Calculated properties

We ran LAK on r2SCAN geometries on an O atom (bonded to 3 In and 1 Ga; 3.83 Å from the defect) at an O vacancy holding one H (charge +1; as H on metal; the missing O was bonded to 1 In and 3 Ga; nearest metals Ga at 2.0 Å, Ga at 2.3 Å, Ga at 2.4 Å, In at 2.5 Å and Ga at 3.7 Å) in a-InGaZnO₄ (remark: such values missed their lab check; a learned potential made the glass) and found that its C_Q (e²qQ/h) of ¹⁷O is -2.11 MHz.